A Si atom (in C6H18SbSi2Sn; bonded to 3 C and Sb; one of 2 alike) of the adsorbed product of the step O-SnCl* + Sb(SiMe3)3 → O-Sn(Sb(SiMe3)2)* + SiMe3Cl (earlier: SnCl2 binds at O-H and loses Cl as HCl) on silanol-terminated SiO2 (α-cristobalite, (101) face) with 4.9 single ≡Si–OH sites per nm² (coverage 0.61 per nm²) was studied in r2SCAN+rVV10 (remark: the product may have lower forms), where its shortest bond length Si-C equals 1.87 Å, its longest bond length Si-C equals 1.88 Å, its bond length Si-Sb equals 2.58 Å and its height above the adsorbate-free surface's top heavy atom equals 4.5 Å.